ScGaO3 (scandium gallium oxide) [P6_3cm] was studied in r²SCAN+rVV10, where its computed minimum direct band gap equals 4.02 eV.
Tb2(CN2)3 [R-3c] was studied in HSE (remark: 4f levels left out), where its computed minimum direct band gap equals 5.26 eV.
Within r²SCAN, AgZn2BO4 [I-42m] is found to have a computed minimum direct band gap of 1.83 eV.
Within r²SCANh, ordered InAs0.5P0.5 [P-4m2] is found to have a computed minimum direct band gap of 0.99 eV, a mass per unit volume of 5.19 g/cc and an energy above the lowest-energy combination of other phases of 6 meV atom⁻¹.
La4RhSi5O18 [P1] was studied in HSE, where its computed minimum direct band gap equals 2.64 eV.
cubic barium titanate [Pm-3m] was studied in HSE, where its computed minimum direct band gap equals 3.30 eV and its computed band gap with SOC equals 3.20 eV. Experimentally, it has a band gap of 3.41 eV (thermal gap from high-temperature equilibrium conductivity (above 600 C), conductivity minimum vs PO2).
Within HSE, Na3Mg2SbS6 [C2/m] is found to have a computed minimum direct band gap of 2.11 eV and a computed band gap with SOC of 2.00 eV.
ordered CdTe0.75Se0.25 [Pmm2] was studied in HSE06+D3, where its computed minimum direct band gap equals 1.48 eV, its computed band gap with SOC equals 1.24 eV, its mass per unit volume equals 5.92 g/cc and its energy above the lowest-energy combination of other phases equals 9 meV atom⁻¹.
Within HSE, KGe3As3 [Pnma] is found to have a computed minimum direct band gap of 1.30 eV.
sodium aluminum sulfate [C2/m] was studied in HSE, where its computed minimum direct band gap equals 8.10 eV.
Within HSE, AgSi2P3 [Cc] is found to have a computed minimum direct band gap of 0.87 eV and a computed band gap with SOC of 0.87 eV.
Y6WO12 (yttrium tungsten oxide) [R-3] was studied in HSE, where its computed minimum direct band gap equals 4.63 eV and its computed band gap with SOC equals 4.47 eV.
Ba2TaN3 (barium tantalum nitride) [C2/c] was studied in HSE, where its computed minimum direct band gap equals 2.99 eV and its computed band gap with SOC equals 2.97 eV.
Within HSE, Ca3Al3N5 (calcium aluminum nitride) [P-1] is found to have a computed minimum direct band gap of 4.00 eV.
Ge5As2Te8 [P-3m1] was studied in HSE, where its computed minimum direct band gap equals 0.36 eV and its computed band gap with SOC equals 0.12 eV.
Within HSE, Ba4MgSi2N6 [Fddd] is found to have a computed minimum direct band gap of 2.71 eV and a computed band gap with SOC of 2.56 eV.